{"compound": "hydroxylated α-cristobalite SiO2(101) (single silanols, 4.9 OH/nm²)", "system": "band of the antisymmetric C-H stretch of CH3 bonded to Ga (4 modes per cell) at the reacting site after the step Hf-O-H* + GaMe3 → Hf-O-GaMe2* + CH4 (earlier: HfCl4 binds at O-H and loses Cl as HCl, then H2O replaces the grafted group's Cl with OH, releasing HCl (three times)), in-plane cell area of 1.6 nm²", "method": "PBEsol", "remark": "the product may have lower forms", "d_avg of the bonds involved in the stretching mode [angstrom]": 1.102}
{"compound": "4H-SiC", "system": "Au_i, 4H polytype, charge 0, spin 1/2, about C1 symmetry, nucleus: Si with 4 C at 1.85 to 1.91 Å and 1 Si at 2.45 Å, 2.45 Å from the atom with the most spin", "method": "HSE06", "remark": "this charge is never the stable one", "atomic spin population (Voronoi partitioning) [electrons]": 0.036, "l = 0 projected spin population in the atom's PAW sphere [electrons]": 0.002, "p contribution to the site's PAW-sphere spin magnetisation [electrons]": -0.002, "N_d↑ − N_d↓ in the atom's PAW sphere [electrons]": 0.012}